At the r2SCAN + SOC level, Ga₂Se₂S (space group I4₁md) shows a r2SCAN gap with the coupling of 2.34 eV.